Computed values

Calculations on In3Ga3AlSb7 (R3m, No. 160) ([0001] axis strained uniaxially by -2%) with PBE yield a lattice parameter along the a axis of 4.546 Å, a unit cell dimension c of 76.12 Å, a D_calc of 5.239 g/cc, an avg. NN distance rNN of 2.714 Å, a shortest Ga–neighbor distance in the first coordination shell of 2.664 Å and a longest center-to-vertex distance in the Ga coordination polyhedron of 2.744 Å.

Calculations on Ga2Al2N3P (Pm, No. 6) with PBEsol yield a lattice parameter along the a axis of 5.395 Å, a unit cell dimension b of 3.303 Å, a unit cell dimension c of 5.755 Å, a D_calc of 4.313 g/cc, an avg. NN distance rNN of 1.984 Å and a ∠(a, c) of the conventional cell of 90.46 °.

With r2SCAN, we obtain for SiSn (P63mc, No. 186) a bulk modulus K of 63 GPa.

Calculations on a 2D sheet of BiSbSeTe2 (strained +2% along both in-plane axes) with HSE06 (remark: doubtful) yield an ionization potential (IP) of 5.6 eV.

With r2SCANh, we obtain for Sc3AlN4 (C2/m, No. 12) ([100], [010] shear strain component = +2.25%) a calculated minimum direct band gap of 2.418 eV.

Calculations on La4LuSc3O12 (P-1, No. 2) with mBJ yield a directionally averaged hole effective mass (harmonic mean) of 1.764 m_e.

Calculations on InGaNSb (P3m1, No. 156) ((0001) biaxial strain, ε = -0.5%) with PBEsol yield a D(E) averaged from about 0.2 eV below to about 0.2 eV above EF of 0.221 states/eV per atom, a strain energy per atom of 0.477 meV/atom and an average in-plane stress (tensile positive) of -0.629 GPa.

With PET-MAD-S 1.6 (machine-learned potential), we obtain for TiSiC2 (P3m1, No. 156) an E_form of -0.3 eV/atom.

With PBEsol, we obtain for Ga6P4SbAs (Pm, No. 6) ((001) biaxial strain, ε = -3.6%) a longest center-to-vertex distance in the Sb coordination polyhedron of 2.581 Å and an out-of-plane strain normal to (001) of 1.756 %.

Calculations on PbSiC2 (Pmm2, No. 25) (at 0.5 gigapascals) with rev-vdW-DF2 yield an average volume per atom of 16 Å³/atom.

With MACE-MPA-0 (machine-learned potential), we obtain for KMo2O4 (Fd-3m, No. 227) (remark: not the ground state; without LO-TO splitting) a highest optical phonon frequency at Γ of 521 cm⁻¹.

Calculations on GaAlPAs (Pmm2, No. 25) ([010] axis strained uniaxially by -0.8%) with PET-OMAD-S (machine-learned potential) yield an average volume per atom of 21 Å³/atom.